Simulation summary

compound  symmetry  system  method  remark  result
the gas-phase reaction Ru(EtCp)(dmpd) + Si(NH2)4 → Ru(dmpd)(NH2) + Si(NH2)3(cyclo[C(CH2CH3)CHCHCHCH])  -  second reactant: a molecular model of an amino group; surface modeled: silicon nitride; dmpd: 2,4-dimethylpentadienyl  PW6B95-D3(BJ)//ωB97X-D3(BJ)  not checked against measurements; another of the model's groups binds in the highest saddle, which may lie too low; a lower saddle may exist  enthalpy of the singlet transition state for step 1 of 2 relative to the separated reactants at 298 K 192.2 kJ mol⁻¹
monoclinic ZrO<sub>2</sub>  -  N substituting for O paired with Al substituting for Zr, charge -1, spin 1/2, on the O site with 3 Zr at a mean 2.09 Å, about C1 symmetry, nucleus: Zr with 6 O at 2.05 to 2.31 Å and 1 N at 2.22 Å, 2.22 Å from the atom with the most spin  DD-PBE0 on HSE06 geometries  this charge is never the stable one  e²qQ/h (⁹¹Zr) -24.7 MHz; local spin population from Voronoi analysis -0.006 electrons
clean (110) GaP  -  reaction AsH2C(CH3)3(g) → AsHC(CH3)3* + H* (dissociative adsorption; AsHC(CH3)3 goes to the Ga atom and H to the P atom) at two bonded surface atoms (bare Ga and bare P), calculated in a cell of 1.25 square nanometers  r2SCAN+rVV10  -  saddle-point distance R(As···Ga) of the bond formed in the reaction 2.47 Å; saddle-point distance R(H···P) of the bond formed in the reaction 1.72 Å; saddle-point distance R(As···H) of the bond broken in the reaction 1.83 Å; transition-state ν<sub>imag</sub> (lower bound) 755 cm⁻¹
RhCl(CO)<sub>2</sub>* → Rh(CO)<sub>2</sub>* + Cl* on Rh(211) already carrying 7.5 × 10¹⁴ CH<sub>3</sub>/cm²  -  1.07 nm² of surface per periodic cell  harmonic transition-state theory on optB88-vdW//rev-vdW-DF2  the same calculation in rev-vdW-DF2 missed its lab check on clean surfaces' barriers; the barrier may be too high, as the path starts above the reactants' lowest state; the saddle has no imaginary mode on a rigid slab; may be too fast, as any rise to the separated fragments isn't counted  decadic logarithm of the reactive sticking coefficient at 300 °C in the absence of blocking by the layer 0.0
amorphous In-Ga oxide (In:Ga = 2:1)  -  In atom (bonded to 6 O at 2.09 to 2.39 Å), defect-free, quenched sample 7  HSE06 on r2SCAN geometries  such values missed their lab check, which had only other elements; a learned potential made the glass  ¹¹⁵In quadrupolar coupling constant C_Q 98 MHz
Ge on W's site in amorphous W64B20N16  -  mean over sites  PBEsol on r2SCAN geometries  not checked against measurements; a learned potential made the glass  E<sub>sub</sub> with μ_Ge and μ_W set to the bulk elements 1.14 eV
(O<sub>2</sub>)_i in amorphous In–Ga–Zn–O (In:Ga:Zn = 3:1:2)  -  averaged over void-adjacent sites  r²SCAN  a learned potential made the glass; not checked against measurements, and a related check on crystals missed  trap depth E<sub>c</sub> − E<sub>t</sub> (0/-) 0.26 eV
low-cristobalite SiO<sub>2</sub> (101) facet terminated by single silanols at 4.9/nm²  -  C atom (in C10H28GeO2SbSi2; bonded to 2 H, O and C; one of 2 alike) of the adsorbed product of the step O-Ge(OEt)3* + Sb(SiMe3)3 → O-Ge(OEt)2(Sb(SiMe3)2)* + SiMe3(OEt) (earlier: Ge(OEt)4 binds at O-H and loses OEt as EtOH), surface concentration Γ = 0.61 nm⁻²  PBEsol ΔSCF on r2SCAN+rVV10 geometries  its lab check passed, but had no case like this; the product may have lower forms; less sure, as electrons probably drifted into a level that the hole pulls down  C 1s binding energy (referenced to the vacuum level of the adsorbate-free surface, calibrated to one measured line) 291.93 eV
Al(C2H5)3I adsorbed on Al-terminated D023-ZrAl3(110)  -  -  rev-vdW-DF2  -  shortest I–Al bond length between adsorbate and surface 2.87 Å; maximum Al-C bond length within the adsorbate 1.99 Å; maximum C-C bond length within the adsorbate 1.54 Å; intra-adsorbate Al–I bond length 3.00 Å
wurtzite-type Al<sub>0.67</sub>Sc<sub>0.33</sub>N(0001) capacitor with Ti-terminated TiN(111) electrodes at zero bias  -  8 cation planes thick, ordered alloy with zigzag chains of the rarer cation, rock-salt TiN strained to fit the film, single domain, with 1/3 O added for each outermost cation at its top interface, at the top electrode  RPBE on r2SCAN+rVV10 geometries  the same calculation in r2SCAN+rVV10 missed its lab check; the electrode is strained by up to 5.6%; an interface reacted; sensitive to spin; carriers spilled into the film in r2SCAN+rVV10, so barriers and fields reflect a pinned band edge, not the interface; includes any change in the interface's bonding  change in electron barrier height on polarisation reversal (pointing away from the electrode minus towards it) -1.65 eV
HfZrO<sub>4</sub>  Pc  Fe substituting for Hf, spin magnetic moments of 4 and 5 μB in charge states +2 and +1, respectively, metastable in charge state +2  HSE06 + one-dimensional multiphonon theory  the same atoms are lower as another defect; may be a broken-symmetry spin state; the spin is unsure; the host also self-traps holes; such values missed their lab check badly, and real capture can be far faster  hole-capture cross section of the +1 charge state at room temperature, direct multiphonon process 1.2e-17 cm²; hole-capture cross section of the +1 charge state at 150 K, direct multiphonon process 6.3e-19 cm²; hole-capture cross section of the +1 charge state at 450 K, direct multiphonon process 4.8e-17 cm²; direct multiphonon hole capture coefficient at room temperature for the defect in charge state +1 8.7e-11 cm³/s; activation energy of the hole capture cross section near 300 K for charge state +1 0.10 eV
amorphous indium gallium zinc oxide with an atomic ratio of In:Ga:Zn = 1:3:6  -  O vacancy holding two H (charge +2)  r²SCAN  not checked against measurements; a learned potential made the glass; with the core hole its sign may differ; some sites aren't minima in HSE06; some sites include a lasting rearrangement of the glass  1σ of ΔE<sub>B</sub>(O 1s, initial state) over 8 sites, each averaged over O within 4 Å of the defect except hydroxyl O, referenced to those atoms without the defect 0.03 eV
clean (10-10) surface of GaN  -  S atom (bonded to H and C, and to Ga of the surface) of intact adsorbed EtSH, surface concentration Γ = 1.01 nm⁻²  r2SCAN ΔSCF on r2SCAN+rVV10 geometries  not checked against measurements; at best metastable, as a reacted form is lower  ΔBE(S 2p3/2) vs. S bonded to H and C in EtSH(g) 0.26 eV; initial-state part of the S 2p3/2 shift (relative to S bonded to H and C in gaseous EtSH) 2.19 eV; final-state (screening) part of the S 2p3/2 shift (relative to S bonded to H and C in gaseous EtSH) -1.93 eV
zircon (ZrSiO<sub>4</sub>)  -  Zr monovacancy paired with F substituting for O, most stable configuration of each charge state  r²SCAN  not checked against measurements  lowest principal value of the defect elastic dipole, q = -3, Fermi energy at the valence-band maximum (expansion positive) 9.3 eV; second-largest principal value of the elastic dipole tensor P<sub>ij</sub> at q = -3 with the Fermi level at the valence band edge (positive sign for expansion) 11.6 eV; highest principal component of the elastic dipole tensor, P<sub>max</sub> (charge state -3, Fermi level at the valence band maximum, positive for expansion of the host) 21.4 eV
Ru(0001) slab with an ordered (2×2) overlayer of O adatoms in threefold hcp positions (¼ monolayer)  -  C atom (bonded to 3 C and N; one of 2 alike) of intact adsorbed Mo(NtBu)2(NMe2)2, surface concentration Γ = 0.57 nm⁻²  r2SCAN ΔSCF on r2SCAN+rVV10 geometries  not checked against measurements  core-level C 1s binding-energy shift (relative to C bonded to N and 3 C in gaseous Mo(NtBu)2(NMe2)2, after adding the adsorbate-free surface's work function) -0.07 eV; initial-state part of the C 1s shift (relative to C bonded to N and 3 C in gaseous Mo(NtBu)2(NMe2)2, after adding the adsorbate-free surface's work function) 1.74 eV; final-state (screening) part of the C 1s shift (relative to C bonded to N and 3 C in gaseous Mo(NtBu)2(NMe2)2, after adding the adsorbate-free surface's work function) -1.81 eV
otherwise bare Si(001)-2×1  -  band of the bend of SiH bonded to two Ge and Si (the higher in wavenumber of 2 such; one mode per cell) at the reacting site after the step SiH2* → SiH* + H* (bridging neighbouring atoms of two dimers in one row (Ge and Ge)), cell covering 2.4 square nanometres  r2SCAN+rVV10  not checked against measurements; the product may have lower forms  IR band intensity per simulation cell (electric field along the surface normal) 0.0 km/mol
the reactant complex of the gas-phase protolysis Si(OCH3)2(OH)2 + H2O → Si(OCH3)(OH)3 + CH3OH  -  singlet  r2SCAN-D4//ωB97X-D3(BJ)  not checked against measurements  298 K enthalpy referenced to the isolated reactants -33.3 kJ mol⁻¹
splitting of adsorbed SiBr<sub>3</sub>Cl into adsorbed SiBr<sub>2</sub>Cl and one bromine adatom on the silicon-terminated (210) face of HfSi (axis lengths b < c < a)  -  -  optB88-vdW//rev-vdW-DF2  not checked against measurements  energy of reaction with all species adsorbed separately -2.44 eV
gas-phase oxidative addition TaHCp2 + HI → TaH2Cp2I  -  -  r2SCAN-D4//ωB97X-D3(BJ)  the same calculation in ωB97M-V missed its lab check on transition metals' reaction enthalpies; strong spin-orbit coupling is left out  enthalpy of reaction at 298 K -210.4 kJ mol⁻¹
SiHCl<sub>3</sub> on dmap-precovered Ni/Si-terminated NiSi(111) (1.9 dmap/nm²)  -  1.54 nm² cell, dmap: 1-dimethylamino-2-propoxide  RPBE//rev-vdW-DF2  the same calculation in rev-vdW-DF2 missed its lab check on clean surfaces; the layer has a lower arrangement that the search missed  adsorption energy E<sub>ads</sub> (negative = bound) 0.28 eV
Ta substituting for Ti at the (131) twin boundary in C54 TiSi2  -  1.37 solute atoms per nm², with a the shortest axis and c the longest  PBEsol + Landauer transport  the same calculation in r2SCAN missed its lab check on pure metals' clean boundaries; the solute hardly binds there; the solute's site lies off the boundary plane; may not be converged  ΔRA relative to the clean boundary 0.040 fΩ m²; resistance-area product 1.96 fΩ m²; electron reflection coefficient R (mean) 54.9 %; Landauer conductance per unit area 0.2808 ×10¹⁵ S/m²
Co  P63/mmc  cleavage through a sheet of Ta on Co sites in the (0001) plane, 4.78 Ta per nm² or 1 per 4 primitive cells of the plane, neutral cell, cut between atomic planes 1.98 Å apart  RPBE on rescaled PBEsol geometries  the same calculation in PBEsol missed its lab check  E<sub>seg</sub> per Ta atom (bulk → relaxed cleavage surface, negative values weaken cohesion) 0.08 eV; relative change in relaxed cleavage energy compared with the pristine crystal 1.6 %
rearranged form of bare monoclinic HfO2(001), then modified (added HCl: 5.7 per nm²)  -  recoil ejection of HfCl2 from the surface, E<sub>kick</sub> = 10.75 eV away from the surface along its normal, on HfCl<sub>2</sub> as a whole incl. bridging ligands, single run, 5 Hf-O and 1 Cl-Hf anchoring bonds, Hf 2.20 Å below the topmost atom, 1.06 nm² cell, 0 K  r2SCAN molecular dynamics  may be off, as the trajectory didn't conserve energy well  potential energy change at 317.39 fs 7.58 eV; potential energy change at 498.89 fs 7.22 eV; potential energy change at 601.79 fs 7.23 eV
intermediate 3 for the HF-mediated scission of the Si–N bond in SiF<sub>3</sub>–NHSi(CH<sub>3</sub>)<sub>3</sub> (model cluster for SiCN) in water  -  3 further explicit waters, etchant at 1 mol/L, associative path; at this point: adduct  B3LYP-D4/C-PCM  -  d(Si–N) for the bond to the leaving group 1.931 Å; Si–O bond distance (new bond) 1.882 Å; entering group–reaction centre–leaving group bond angle 87 degrees
gaseous SH(NEt2)  -  name: (diethylamido)hydridosulfur  binary-encounter-Bethe (BEB) theory on G0W0 levels//ωB97X-D3(BJ)  not checked against measurements  total electron-impact ionization cross section at 10 eV 0.235 Å²; total electron-impact ionization cross section at 12 eV 0.909 Å²; total electron-impact ionization cross section at 15 eV 2.79 Å²; total electron-impact ionization cross section at 20 eV 6.91 Å²; total electron-impact ionization cross section at 30 eV 12.9 Å²; total electron-impact ionization cross section at 50 eV 17.6 Å²
gallium zinc oxide (amorphous, 1 Ga per 1 Zn)  -  O atom (bonded to 2 Ga and 1 Zn; to 2 Ga and 2 Zn without the defect; 1.90 Å from the defect) at interstitial H (charge +1; as a hydroxyl; nearest metals Zn at 2.5 Å, Ga at 2.5 Å, Zn at 2.5 Å, Zn at 2.6 Å and Ga at 2.8 Å)  LAK on r2SCAN geometries  such values missed their lab check; a learned potential made the glass; includes a lasting rearrangement of the glass  C_Q(¹⁷O) 4.92 MHz
Ge(110):H (one H per top Ge atom) after 0.7 nm⁻² of the H is displaced by Cl  -  removal of one surface atom as GeCl(g), simulation cell with a 1.36 nm² cross-section parallel to the surface  r2SCAN+rVV10  not checked against measurements; an upper bound  energy of removal at the most favourable site found, using surface ligands where any are needed 4.65 eV
gaseous Ru(CO)(PMe3)  -  name: carbonyl(trimethylphosphine)ruthenium  binary-encounter-Bethe (BEB) theory on G0W0 levels//ωB97X-D3(BJ)  not checked against measurements; a ground state's spin is unsure  total electron-impact ionization cross section at 50 eV 25.6 Å²; total electron-impact ionization cross section at 70 eV 26.5 Å²; total electron-impact ionization cross section at 100 eV 25.4 Å²; total electron-impact ionization cross section at 200 eV 20.0 Å²; total electron-impact ionization cross section at 500 eV 11.6 Å²; total electron-impact ionization cross section at 1000 eV 7.04 Å²
Ir(acac)(cod) + CH<sub>3</sub>OH → IrH(CH<sub>3</sub>O)(acac)(cod) (oxidative addition, gas phase)  -  acac: acetylacetonate, cod: 1,5-cyclooctadiene  PW6B95-D3(BJ)//ωB97X-D3(BJ)  the same calculation in ωB97M-V missed its lab check on activation energies  enthalpy of activation at 298 K (singlet pathway, from separated reactants) 137.7 kJ mol⁻¹
near-interface N dangling-bond defect (N bonded to two Si) with additional F in Si<sub>3</sub>N<sub>4</sub>/Si(001)  -  4.1 Å into the a-Si<sub>3</sub>N<sub>4</sub> from interface 2  r²SCAN  one site in one model; the site was built around H, so may be tight; a lower structure may be missing; not checked against measurements  E<sub>B</sub> for F relative to F_i 4.5 Å into a-Si<sub>3</sub>N<sub>4</sub> (E<sub>F</sub> at Si VBM, E<sub>B</sub> > 0 bound) -1.96 eV; binding energy of F relative to an interstitial F 4.5 Å into the amorphous Si<sub>3</sub>N<sub>4</sub>, E<sub>F</sub> at midgap of Si (positive = bound) -2.71 eV; F binding energy (positive if bound) relative to interstitial F 4.5 Å into amorphous Si<sub>3</sub>N<sub>4</sub>, Fermi level at the CBM of Si -3.47 eV
amorphous indium gallium zinc oxide with an atomic ratio of In:Ga:Zn = 2:1:3  -  O atom (bonded to 2 In and 2 Zn at 1.95 to 2.26 Å), defect-free, melt-quenched sample 3  r²SCAN  such values missed their lab check; a learned potential made the glass  C_Q(¹⁷O) -2.60 MHz; quadrupolar asymmetry parameter η<sub>Q</sub> 0.88
atomistic model 2 of a layer of SiO<sub>2</sub> on top of Si<sub>3</sub>N<sub>4</sub>  -  N atom (bonded to 4 Si at 1.80 to 2.03 Å; 2.0 Å from the defect's centre; 5.5 Å into the amorphous Si3N4 from the other interface) at a Si dangling bond (backed by three N) (charge +1; 6.4 Å into the amorphous Si3N4 from the interface) in a stack  HSE06 ΔSCF  atoms' shifts narrowly missed their lab check; one small model of the interface  ΔE<sub>B</sub>(N 1s) relative to the same atom in the defect-free system 1.69 eV